Relaxed structures from a DFT study of N on O's site near the interface of SiO2 on the polar faces of Al0.25Ga0.75N

They can include metastable forms and reference structures, such as a clean host or a free molecule. Learned potentials proposed many of the starting structures, and made any amorphous part.

A periodic cell (Al20Ga59H6N76O72Si33, charge +2, net moment 1 μB), relaxed in r2SCAN:
266
Lattice="11.4786 0 0 -0.4415 11.4701 0 0.8757 -0.6175 24.9292" pbc="T T T"
N 8.481 7.19 0.503
N 2.28 8.855 0.458
N 4.614 11.075 0.584
N 9.386 4.168 0.708
N 3.278 5.737 0.729
N 0.142 6.463 0.715
N 5.41 7.951 0.689
N 6.224 4.913 0.758
N 7.777 10.337 0.849
N 1.861 0.431 0.883
N 10.36 1.146 0.948
N 7.212 1.92 0.882
N 1.016 3.412 0.868
N 10.737 9.584 0.86
N 4.117 2.718 0.961
Ga 10.276 7.732 1.227
Ga 4.08 9.316 1.207
Ga 6.78 0.097 1.337
Ga 3.733 0.865 1.288
Ga 11.136 4.72 1.34
Ga 8.013 5.423 1.251
Ga 1.903 7.052 1.262
Ga 7.204 8.531 1.301
Al 1.035 10.084 1.284
Ga 9.001 2.404 1.413
Ga 2.77 3.998 1.425
Al 5.003 6.197 1.374
Al 9.47 10.873 1.449
Al 0.578 1.673 1.468
Ga 5.895 3.189 1.499
N 10.256 7.756 3.218
N 4.088 9.257 3.224
N 1.082 10.014 3.211
N 6.757 0.117 3.307
N 3.711 0.883 3.281
N 0.607 1.673 3.348
N 11.152 4.725 3.302
N 8.017 5.481 3.252
N 4.989 6.253 3.282
N 1.954 7.049 3.259
N 7.139 8.515 3.262
N 9.427 10.829 3.337
N 8.961 2.431 3.378
N 5.894 3.235 3.421
N 2.793 4.031 3.37
Ga 1.943 0.353 3.864
Ga 10.309 1.154 3.939
Ga 4.104 2.679 3.928
Ga 1.018 3.475 3.934
Ga 9.371 4.247 3.912
Al 6.298 5.011 3.908
Al 3.243 5.79 3.896
Ga 0.151 6.525 3.861
Ga 8.497 7.258 3.88
Al 5.402 8.024 3.86
Al 2.366 8.795 3.878
Ga 10.77 9.529 3.857
Ga 7.636 10.3 3.904
Ga 4.552 11.048 3.906
Ga 7.187 1.9 3.957
N 1.932 0.375 5.829
N 6.299 5.019 5.814
N 3.21 5.816 5.808
N 0.17 6.509 5.849
N 8.502 7.295 5.845
N 5.386 8.075 5.787
N 2.38 8.791 5.816
N 10.759 9.553 5.822
N 10.305 1.154 5.936
N 7.172 1.879 5.917
N 4.096 2.685 5.881
N 0.984 3.495 5.886
N 9.418 4.26 5.885
N 7.598 10.346 5.881
N 4.577 11.047 5.89
Ga 0.648 1.673 6.418
Ga 8.939 2.462 6.42
Ga 2.786 4.019 6.42
Al 11.168 4.763 6.416
Al 1.909 7.045 6.422
Ga 9.4 10.782 6.415
Al 6.736 0.121 6.469
Ga 3.691 0.879 6.478
Ga 5.869 3.236 6.462
Ga 8.047 5.522 6.49
Ga 4.985 6.297 6.489
Ga 10.28 7.784 6.452
Ga 7.145 8.541 6.487
Al 4.108 9.3 6.461
Ga 1.039 10.071 6.463
N 11.167 4.755 8.304
N 1.91 7.042 8.341
N 6.73 0.148 8.375
N 3.653 0.935 8.45
N 0.655 1.639 8.447
N 8.96 2.43 8.438
N 5.848 3.276 8.43
N 2.819 3.991 8.361
N 10.239 7.833 8.409
N 4.131 9.285 8.392
N 1.026 10.159 8.437
N 9.405 10.813 8.415
N 8.008 5.501 8.454
N 5.038 6.295 8.494
N 7.102 8.527 8.465
Ga 10.325 1.143 8.604
Al 4.097 2.731 8.928
Ga 1.041 3.507 8.928
Ga 9.41 4.269 8.944
Ga 0.104 6.554 8.927
Ga 7.137 1.938 8.978
Ga 3.25 5.762 9.026
Ga 2.33 8.843 8.991
Ga 7.606 10.322 8.995
Ga 4.536 11.084 9.046
Al 1.959 0.396 9.079
Al 6.295 5.003 9.111
Ga 8.484 7.294 9.104
Al 5.381 8.055 9.143
Ga 10.76 9.58 9.108
N 4.071 2.794 10.77
N 1.015 3.483 10.848
N 9.441 4.182 10.866
N 0.126 6.582 10.861
N 2.253 8.818 10.943
N 7.607 10.324 10.911
N 1.981 0.477 11.045
N 7.213 1.956 10.959
N 3.174 5.812 11.03
N 4.529 11.075 11.043
N 6.304 4.973 11.074
N 8.488 7.28 11.068
N 5.286 8.116 11.127
N 10.75 9.632 11.066
Al 1.845 7.06 11.224
Al 8.91 2.511 11.301
Al 0.766 1.801 11.444
Ga 11.204 4.78 11.434
Ga 3.825 1.064 11.547
Ga 6.757 0.153 11.583
N 10.22 1.166 11.597
Ga 5.782 3.154 11.572
Ga 2.765 3.999 11.629
Ga 9.296 10.697 11.64
Ga 8.121 5.46 11.669
Ga 7.126 8.558 11.671
Al 3.898 9.387 11.695
Ga 4.958 6.267 11.793
Ga 10.293 7.791 11.754
Ga 1.047 10.179 11.872
N 11.01 1.408 12.757
O 5.069 1.91 12.981
H 2.686 3.688 13.123
O 11.408 5.027 13.195
O 2.891 9.75 13.183
O 7.266 0.174 13.309
O 8.69 4.977 13.323
H 10.444 7.822 13.282
O 7.367 8.981 13.434
O 0.358 10.786 13.544
O 5.071 5.963 13.593
O 9.207 10.806 13.788
Si 11.057 0.18 14.079
Si 10.103 4.918 14.117
Si 7.532 10.433 14.089
Si 5.215 2.174 14.612
O 3.338 7.6 14.584
O 6.418 3.289 14.702
Si 3.148 9.192 14.718
O 10.161 3.434 14.806
Si 4.228 6.286 14.939
O 4.588 9.845 14.991
O 3.753 2.64 15.095
O 3.086 5.156 15.196
O 10.201 6.119 15.209
O 11.131 1.06 15.408
O 5.576 0.905 15.516
O 1.207 3.199 15.508
O 6.995 10.514 15.604
Si 11.189 2.675 15.804
Si 2.733 3.693 15.775
O 7.817 5.423 15.866
O 2.039 9.462 15.86
Si 5.423 10.845 15.929
Si 7.141 3.93 16.024
O 5.151 6.491 16.292
Si 9.046 6.456 16.276
O 8.819 8.079 16.405
O 11.027 9.557 16.605
O 8.154 2.842 16.654
O 5.934 4.138 17.083
Si 1.076 9.319 17.172
O 10.662 2.888 17.321
Si 9.585 9.22 17.306
O 2.93 3.711 17.351
O 4.908 10.531 17.405
Si 5.648 5.644 17.628
O 8.675 10.542 17.573
O 9.545 6.035 17.748
O 1.149 7.875 17.944
Si 9.145 2.798 17.951
O 1.505 10.492 18.221
O 6.995 6.094 18.467
O 9.035 1.413 18.74
Si 3.151 4.537 18.71
O 4.421 5.549 18.655
O 9.973 8.753 18.809
Si 8.552 -0.113 18.889
Si 8.507 5.601 18.915
O 8.689 3.982 18.972
O 1.87 5.48 18.973
Si 4.994 10.959 18.968
O 6.98 -0.125 19.13
O 4.553 0.831 19.193
Si 1.444 7 19.31
Si 1.731 -0.435 19.75
O 3.434 3.367 19.765
O 4.531 9.66 19.839
O 2.12 1.122 19.953
Si 3.601 1.802 20.099
O 2.668 7.745 20.058
Si 10.015 9.705 20.143
O 11.238 10.749 20.147
O 8.71 10.634 20.205
O 8.981 6.303 20.285
O 11.638 6.799 20.303
Si 3.321 9.058 20.745
O 2.201 10.222 20.801
Si 10.227 7.008 21.061
O 10.055 8.601 21.297
O 4.3 1.894 21.548
O 5.791 -0.239 22.075
O 3.658 8.661 22.289
Si 5.241 1.164 22.614
O 10.116 6.411 22.595
O 6.174 8.643 23.15
O 5.336 4.181 23.247
O 11.491 4.252 23.314
O 1.533 7.327 23.258
O 6.439 1.938 23.395
O 10.173 1.911 23.414
O 8.773 4.106 23.401
O 2.743 4.72 23.35
O 7.403 6.261 23.405
O 1.548 0.905 23.515
O 4.687 6.614 23.545
Ga 6.023 10.38 23.508
O 8.207 -0.553 23.577
O 8.762 8.333 23.569
Si 2.677 8.394 23.567
O 10.347 10.356 23.618
Ga 7.01 3.724 23.729
Ga 1.176 5.582 23.68
Si 8.961 6.745 23.684
O 1.98 9.877 23.685
O 4.14 0.633 23.766
Si 10.2 3.459 23.813
Si 4.196 5.087 23.849
Si 6.153 7.246 23.835
Ga 11.28 0.6 23.882
Si 2.707 -0.044 24.046
Si 8.872 9.864 23.996
H 8.058 1.281 24.784
H 1.916 2.778 24.77
H 11.553 9.069 24.768
H 5.091 2.154 24.876

A periodic cell (Al20Ga59H6N76O72Si33, charge +2, net moment 1 μB), relaxed in r2SCAN:
266
Lattice="11.4786 0 0 -0.4415 11.4701 0 0.8757 -0.6175 24.9292" pbc="T T T"
N 2.309 8.831 0.43
N 8.522 7.189 0.511
N 4.63 11.067 0.58
N 9.428 4.165 0.698
N 3.329 5.706 0.738
N 0.188 6.433 0.705
N 5.429 7.943 0.684
N 7.235 1.922 0.847
N 6.292 4.964 0.795
N 7.786 10.333 0.844
N 1.873 0.396 0.867
N 10.372 1.125 0.932
N 4.149 2.692 0.901
N 1.05 3.38 0.859
N 10.755 9.559 0.861
Ga 4.095 9.31 1.226
Ga 3.742 0.848 1.302
Ga 8.096 5.428 1.323
Ga 1.939 7.026 1.277
Ga 10.328 7.708 1.252
Ga 7.234 8.53 1.327
Al 1.055 10.05 1.299
Ga 6.799 0.101 1.354
Ga 9.026 2.396 1.42
Ga 2.801 3.957 1.441
Ga 11.184 4.692 1.363
Al 5.029 6.207 1.427
Al 0.593 1.646 1.469
Ga 5.921 3.192 1.461
Al 9.488 10.852 1.455
N 10.295 7.72 3.225
N 4.119 9.231 3.22
N 1.115 9.98 3.211
N 6.785 0.098 3.3
N 3.735 0.861 3.271
N 0.635 1.641 3.33
N 11.19 4.688 3.301
N 8.061 5.455 3.277
N 5.021 6.23 3.304
N 1.992 7.013 3.259
N 7.172 8.49 3.268
N 9.454 10.796 3.324
N 8.988 2.41 3.36
N 5.92 3.219 3.381
N 2.826 3.994 3.365
Ga 1.963 0.33 3.885
Ga 10.334 1.123 3.948
Ga 4.141 2.654 3.948
Al 6.335 4.979 3.934
Al 3.274 5.747 3.924
Ga 0.183 6.481 3.89
Ga 8.535 7.234 3.914
Al 5.437 8 3.886
Al 2.397 8.76 3.893
Ga 10.795 9.504 3.879
Ga 7.671 10.284 3.93
Ga 4.582 11.03 3.918
Ga 7.217 1.887 3.967
Ga 1.048 3.429 3.96
Ga 9.416 4.208 3.951
N 1.954 0.343 5.83
N 6.338 4.974 5.826
N 3.245 5.753 5.821
N 5.426 8.032 5.792
N 2.421 8.738 5.818
N 10.787 9.516 5.829
N 10.33 1.114 5.885
N 7.2 1.845 5.906
N 4.129 2.647 5.888
N 1.01 3.441 5.891
N 9.458 4.215 5.894
N 0.201 6.45 5.861
N 8.536 7.25 5.86
N 7.635 10.315 5.89
N 4.608 11.012 5.884
Al 1.942 6.982 6.431
Al 6.77 0.093 6.485
Ga 3.714 0.841 6.493
Ga 0.633 1.621 6.483
Ga 8.989 2.4 6.468
Ga 5.906 3.19 6.498
Ga 2.796 3.956 6.467
Al 11.202 4.695 6.469
Ga 8.091 5.467 6.527
Ga 5.022 6.249 6.51
Ga 10.319 7.74 6.465
Ga 7.187 8.508 6.505
Al 4.155 9.262 6.463
Ga 1.075 10.034 6.459
Ga 9.444 10.783 6.466
N 1.943 6.957 8.331
N 6.763 0.111 8.384
N 0.664 1.573 8.436
N 8.982 2.387 8.398
N 2.822 3.913 8.405
N 11.201 4.663 8.356
N 10.289 7.761 8.412
N 4.196 9.239 8.38
N 1.088 10.095 8.425
N 9.452 10.771 8.423
N 3.686 0.88 8.455
N 5.871 3.228 8.453
N 8.046 5.448 8.482
N 5.071 6.245 8.505
N 7.145 8.478 8.47
Ga 0.136 6.462 8.949
Ga 2.399 8.754 8.918
Ga 10.328 1.121 8.967
Ga 7.201 1.908 9.022
Al 4.125 2.672 8.959
Ga 9.429 4.177 9.017
Ga 3.287 5.68 9.041
Ga 7.646 10.279 8.989
Al 1.973 0.364 9.071
Ga 1.05 3.385 9.056
Al 6.328 4.951 9.139
Ga 8.526 7.244 9.117
Ga 10.813 9.516 9.053
Ga 4.576 11.043 9.057
Al 5.433 8.004 9.158
N 4.089 2.719 10.797
N 2.378 8.678 10.846
N 10.307 1.136 10.922
N 9.444 4.11 10.94
N 0.166 6.489 10.877
N 7.683 10.289 10.918
N 1.998 0.383 11.028
N 7.245 1.915 10.98
N 1 3.289 11.009
N 3.214 5.713 11.031
N 6.324 4.927 11.101
N 8.543 7.25 11.065
N 10.856 9.555 11.064
N 4.564 11.019 11.075
Al 1.891 6.949 11.194
N 5.354 8.072 11.15
Ga 9.453 10.797 11.34
Ga 3.818 0.998 11.55
Al 8.989 2.39 11.483
Ga 11.223 4.675 11.513
Ga 6.818 0.118 11.589
Al 0.573 1.524 11.612
Ga 5.813 3.087 11.587
Ga 1.203 10.034 11.599
Ga 2.759 3.889 11.672
Ga 8.157 5.417 11.665
Ga 7.217 8.54 11.706
Al 3.952 9.317 11.654
Ga 4.985 6.211 11.809
Ga 10.341 7.727 11.762
O 5.071 1.931 13.043
O 2.593 9.748 13.084
O 11.723 0.88 13.237
H 2.807 3.778 13.19
O 7.277 0.137 13.333
N 9.353 1.955 13.324
O 11.402 5.124 13.255
H 10.524 7.846 13.281
O 8.692 5.215 13.377
O 7.46 8.97 13.466
O 5.037 6.029 13.634
Si 10.443 0.828 14.216
Si 10.089 5.153 14.171
Si 7.549 10.414 14.156
O 9.177 10.89 14.176
O 3.338 7.732 14.557
Si 2.971 9.293 14.646
Si 5.187 2.272 14.65
O 6.375 3.407 14.746
O 4.32 10.151 14.811
O 10.116 3.753 15.016
Si 4.18 6.389 14.952
O 3.719 2.744 15.138
O 3.022 5.279 15.238
O 10.158 6.373 15.252
O 5.597 1.037 15.595
O 6.804 10.427 15.6
O 10.812 1.374 15.673
O 1.151 3.338 15.665
Si 2.702 3.803 15.814
O 1.873 9.51 15.802
O 7.754 5.565 15.884
Si 5.28 10.922 15.859
Si 11.103 2.956 16.021
Si 7.091 4.069 16.055
O 5.059 6.625 16.333
Si 8.962 6.61 16.301
O 8.664 8.217 16.444
O 10.918 9.624 16.616
O 8.109 2.999 16.715
O 5.89 4.287 17.122
Si 0.956 9.351 17.143
Si 9.463 9.356 17.298
O 4.719 10.531 17.316
O 2.962 3.814 17.387
O 10.588 3.197 17.542
O 8.605 10.716 17.544
Si 5.573 5.786 17.661
O 9.443 6.164 17.781
O 1.058 7.895 17.887
Si 9.042 2.981 18.052
O 1.419 10.484 18.221
O 6.899 6.282 18.502
Si 3.112 4.634 18.749
O 4.368 5.661 18.723
Si 5.311 -0.44 18.849
O 8.919 1.564 18.793
O 9.823 8.872 18.809
Si 8.443 0.029 18.855
Si 8.396 5.761 18.949
O 6.854 -0.033 18.994
O 1.81 5.55 19.012
O 4.439 0.918 19.067
O 8.514 4.141 19.066
Si 1.362 7.079 19.278
Si 1.617 -0.386 19.717
O 1.98 1.188 19.811
O 3.366 3.441 19.802
O 4.433 9.79 19.82
Si 3.459 1.845 19.979
O 2.571 7.863 20.016
Si 9.875 9.818 20.136
O 11.129 10.829 20.142
O 8.575 10.76 20.183
O 8.884 6.44 20.33
O 11.552 6.929 20.268
Si 3.231 9.157 20.718
O 2.116 10.333 20.807
Si 10.163 7.131 21.053
O 9.941 8.718 21.301
O 4.074 1.759 21.473
O 5.884 -0.232 22.046
O 3.62 8.724 22.254
Si 5.058 1.06 22.482
O 10.152 6.498 22.585
O 6.275 1.951 23.148
O 6.112 8.623 23.136
O 1.612 7.242 23.206
O 5.427 4.022 23.339
O 8.896 4.181 23.347
O 11.558 4.227 23.282
O 10.177 1.913 23.413
O 2.818 4.607 23.361
O 7.429 6.215 23.426
O 1.53 0.869 23.501
O 4.78 6.48 23.477
Si 2.67 8.378 23.545
Ga 6.009 10.361 23.544
O 8.19 -0.567 23.564
O 8.672 8.316 23.587
O 10.326 10.332 23.603
O 4.106 0.487 23.692
Ga 1.259 5.52 23.685
Si 9.024 6.756 23.708
O 1.889 9.813 23.687
Si 10.272 3.457 23.816
Ga 7.165 4.212 23.79
Ga 11.262 0.578 23.882
Si 4.251 4.993 23.885
Si 6.159 7.243 23.851
Si 2.651 -0.114 24.043
Si 8.856 9.854 24.002
H 8.127 1.275 24.752
H 5.094 2.131 24.816
H 1.949 2.753 24.762
H 11.577 9.04 24.769

A periodic cell (Al20Ga59H6N76O72Si33, charge +3), relaxed in r2SCAN:
266
Lattice="11.4786 0 0 -0.4415 11.4701 0 0.8757 -0.6175 24.9292" pbc="T T T"
N 8.475 7.194 0.509
N 2.274 8.861 0.464
N 4.606 11.082 0.588
N 9.378 4.173 0.728
N 3.269 5.745 0.734
N 0.136 6.47 0.724
N 5.403 7.958 0.692
N 6.215 4.919 0.771
N 1.854 0.44 0.892
N 7.207 1.928 0.901
N 1.008 3.417 0.884
N 10.73 9.592 0.869
N 7.77 10.342 0.863
N 10.352 1.153 0.968
N 4.111 2.726 0.968
Ga 10.269 7.739 1.225
Ga 4.072 9.323 1.205
Ga 6.77 0.102 1.336
Ga 3.727 0.873 1.285
Ga 11.129 4.729 1.345
Ga 8.004 5.431 1.253
Ga 1.898 7.06 1.262
Ga 7.195 8.534 1.299
Al 1.03 10.091 1.281
Ga 8.995 2.41 1.426
Ga 2.765 4.006 1.425
Al 4.994 6.205 1.375
Al 0.571 1.678 1.479
Ga 5.886 3.196 1.508
Al 9.463 10.879 1.457
N 10.249 7.764 3.221
N 4.079 9.264 3.229
N 1.077 10.02 3.212
N 6.747 0.124 3.317
N 3.704 0.891 3.285
N 11.144 4.732 3.315
N 8.01 5.486 3.265
N 4.978 6.26 3.287
N 1.949 7.056 3.266
N 7.129 8.518 3.264
N 0.598 1.677 3.369
N 8.955 2.434 3.41
N 5.886 3.238 3.438
N 2.788 4.037 3.375
N 9.422 10.837 3.356
Ga 1.941 0.352 3.862
Ga 10.304 1.156 3.947
Ga 4.091 2.683 3.932
Ga 1.016 3.486 3.932
Ga 9.365 4.258 3.912
Al 6.286 5.02 3.906
Al 3.235 5.796 3.899
Ga 0.146 6.537 3.857
Ga 8.491 7.268 3.876
Al 5.391 8.03 3.859
Al 2.358 8.802 3.881
Ga 10.771 9.532 3.857
Ga 7.624 10.301 3.895
Ga 4.539 11.053 3.904
Ga 7.175 1.902 3.961
N 1.932 0.374 5.828
N 6.286 5.028 5.815
N 3.2 5.819 5.82
N 0.165 6.521 5.849
N 8.498 7.306 5.844
N 5.373 8.079 5.791
N 2.369 8.8 5.827
N 10.761 9.558 5.825
N 4.083 2.687 5.894
N 0.983 3.506 5.886
N 9.41 4.266 5.913
N 7.583 10.344 5.873
N 4.564 11.052 5.893
N 10.294 1.162 6.009
N 7.168 1.886 5.952
Ga 0.676 1.684 6.408
Ga 8.928 2.477 6.385
Ga 2.78 4.026 6.432
Al 11.175 4.778 6.405
Al 1.901 7.055 6.423
Ga 9.381 10.751 6.404
Al 6.722 0.109 6.461
Ga 3.682 0.88 6.494
Ga 5.851 3.251 6.454
Ga 8.028 5.543 6.478
Ga 4.972 6.304 6.489
Ga 10.277 7.791 6.453
Ga 7.131 8.541 6.48
Al 4.096 9.305 6.464
Ga 1.034 10.083 6.484
N 11.181 4.779 8.287
N 6.71 0.122 8.36
N 0.663 1.642 8.417
N 5.834 3.285 8.421
N 2.803 3.993 8.391
N 7.989 5.523 8.436
N 1.909 7.053 8.35
N 10.238 7.841 8.414
N 4.117 9.284 8.399
N 9.387 10.791 8.402
N 3.644 0.941 8.477
Ga 10.35 1.11 8.475
N 5.023 6.292 8.508
N 7.085 8.525 8.457
N 1.018 10.184 8.47
N 8.981 2.411 8.686
Ga 7.055 1.902 8.947
Al 4.094 2.733 8.931
Ga 1.004 3.487 8.922
Ga 9.429 4.367 8.912
Ga 0.109 6.574 8.934
Ga 3.235 5.775 9.018
Ga 2.319 8.855 9.003
Ga 7.594 10.313 8.99
Al 1.939 0.434 9.14
Al 6.292 5.007 9.114
Ga 8.475 7.314 9.098
Al 5.369 8.056 9.142
Ga 10.75 9.591 9.119
Ga 4.519 11.075 9.055
Al 8.962 2.483 10.756
N 4.112 2.8 10.791
N 0.983 3.493 10.828
N 9.451 4.227 10.836
N 7.214 1.932 10.92
N 0.122 6.602 10.867
N 7.572 10.292 10.902
N 2.249 8.82 10.955
N 4.546 11.064 11.05
N 2.003 0.529 11.114
N 6.324 4.969 11.073
N 3.164 5.805 11.098
N 8.486 7.29 11.053
N 5.268 8.099 11.127
N 10.741 9.669 11.085
Al 1.83 7.071 11.277
Ga 2.76 3.982 11.449
Ga 11.186 4.798 11.434
Ga 6.773 0.155 11.593
Ga 3.875 1.052 11.588
Ga 5.852 3.147 11.59
N 10.041 1.121 11.737
Ga 8.145 5.456 11.666
Ga 7.101 8.528 11.668
Al 3.9 9.384 11.706
Ga 9.218 10.589 11.713
Ga 4.986 6.258 11.802
Ga 10.28 7.788 11.758
Al 1.147 2.01 11.886
Ga 1.064 10.205 11.868
N 10.941 1.312 12.609
H 2.298 2.812 12.865
O 5.116 1.901 12.979
O 11.494 5.019 13.191
O 2.899 9.756 13.187
O 7.286 0.133 13.317
O 8.784 5.173 13.322
H 10.452 7.848 13.285
O 7.376 8.947 13.429
O 0.409 10.825 13.547
O 5.118 5.947 13.587
O 9.222 10.731 13.81
Si 11.054 0.123 14.069
Si 10.172 4.977 14.114
Si 7.517 10.387 14.114
O 3.362 7.593 14.543
Si 5.251 2.173 14.616
O 6.447 3.293 14.692
Si 3.159 9.183 14.717
O 10.182 3.474 14.77
Si 4.233 6.267 14.909
O 3.772 2.645 15.048
O 3.07 5.126 15.045
O 4.595 9.844 14.991
O 10.296 6.132 15.249
O 11.096 1.097 15.316
O 5.596 0.903 15.523
O 1.225 3.172 15.478
O 6.989 10.481 15.624
Si 2.745 3.696 15.727
Si 11.188 2.7 15.774
O 7.878 5.415 15.855
O 2.052 9.435 15.86
Si 5.418 10.838 15.946
Si 7.182 3.931 16.015
O 5.121 6.448 16.281
Si 9.099 6.457 16.28
O 8.849 8.079 16.391
O 8.183 2.825 16.631
O 11.046 9.568 16.597
O 5.974 4.134 17.074
Si 1.088 9.313 17.177
O 10.678 2.881 17.295
O 2.966 3.789 17.291
Si 9.604 9.221 17.301
O 4.889 10.524 17.413
Si 5.665 5.632 17.625
O 8.696 10.545 17.559
O 9.575 6.047 17.76
Si 9.161 2.792 17.938
O 1.153 7.872 17.95
O 1.519 10.49 18.219
O 7.015 6.101 18.443
O 9.054 1.41 18.732
Si 3.168 4.549 18.694
O 4.452 5.543 18.668
O 9.988 8.752 18.802
Si 8.566 -0.115 18.879
O 8.702 3.982 18.948
Si 8.522 5.603 18.909
O 1.886 5.483 18.969
Si 5.002 10.95 18.978
O 6.991 -0.131 19.106
O 4.564 0.821 19.207
Si 1.449 6.999 19.318
Si 1.739 -0.439 19.749
O 3.433 3.349 19.714
O 4.548 9.652 19.852
O 2.123 1.118 19.951
Si 3.604 1.797 20.095
O 2.674 7.743 20.065
Si 10.023 9.701 20.14
O 11.247 10.741 20.145
O 8.716 10.63 20.195
O 8.986 6.292 20.288
O 11.644 6.792 20.309
Si 3.328 9.056 20.751
O 2.212 10.222 20.801
Si 10.23 7.003 21.063
O 10.054 8.597 21.294
O 4.294 1.915 21.549
O 5.783 -0.223 22.076
O 3.654 8.666 22.299
Si 5.232 1.179 22.616
O 10.115 6.412 22.601
O 6.172 8.653 23.155
O 5.329 4.187 23.255
O 11.487 4.25 23.336
O 1.522 7.336 23.268
O 6.431 1.946 23.406
O 10.153 1.913 23.439
O 8.768 4.12 23.423
O 2.735 4.728 23.356
O 7.397 6.267 23.41
O 1.536 0.917 23.532
Ga 6.017 10.39 23.503
O 8.2 -0.545 23.594
O 4.68 6.621 23.55
O 8.761 8.337 23.579
Si 2.669 8.402 23.571
O 10.342 10.361 23.636
Ga 7.002 3.731 23.734
Ga 1.168 5.589 23.682
Si 8.956 6.748 23.686
O 1.973 9.885 23.697
O 4.13 0.645 23.769
Si 10.191 3.464 23.829
Si 6.147 7.253 23.835
Ga 11.27 0.606 23.892
Si 4.189 5.095 23.851
Si 8.865 9.868 24.006
Si 2.699 -0.034 24.052
H 8.058 1.294 24.802
H 1.904 2.779 24.785
H 11.541 9.081 24.777
H 5.092 2.163 24.884
